DFT results

CuAu-I ordered InGaAs2 (P-4m2), P migration by the interstitial mechanism, an ordered alloy, path: the lowest for long-range travel within one plane, charge +1 | r2SCAN meta-GGA (remark: a rival form or path lies close; not checked against measurements) | migration barrier at a hydrostatic volumetric strain of -1.5% 0.818 eV | migration barrier at a hydrostatic volumetric strain of +1.5% 0.865 eV | Em at -2% biaxial (001) in-plane strain 0.652 eV | Em at +2% biaxial (001) in-plane strain 1.052 eV | migration energy at -1% strain under uniaxial stress along [100] of the tetragonal cell, most favorable orientation 0.791 eV | migration energy at +1% strain under uniaxial stress along [100] of the tetragonal cell, most favorable orientation 0.892 eV
β-Si3N4 (P63/m), B migration by the interstitial mechanism, path: the lowest for long-range travel along one line, charge -1 | r2SCAN meta-GGA (remark: a rival form or path lies close; not checked against measurements) | migration barrier at a hydrostatic volumetric strain of -1.5% 0.969 eV | migration barrier at a hydrostatic volumetric strain of +1.5% 0.753 eV | Em at -2% biaxial (001) in-plane strain 1.715 eV | minimum hopping barrier among orientations at ε = -1% under uniaxial stress σ ∥ [100] 0.995 eV | minimum hopping barrier among orientations at ε = +1% under uniaxial stress σ ∥ [100] 0.732 eV